Calculated properties

When C$_{11}$H$_{15}$N$_{3}$O$_{6}$S in P2$_{1}$, No. 4 is calculated with r²SCAN+rVV10, the average Bader volume of C is 7.4 Å³, the average Bader volume of H is 5.4 Å³, the average Bader volume of O is 16.9 Å³, the average Bader volume of N is 12.9 Å³ and the average Bader volume of S is 6.8 Å³.
We ran r2SCAN on CaYPd$_{5}$Ge$_{2}$ in P4/mmm, No. 123 and found that its average Bader volume of Ca is 11.8 Å³, its average Bader volume of Y is 15.6 Å³, its average Bader volume of Pd is 19.8 Å³ and its average Bader volume of Ge is 16.9 Å³.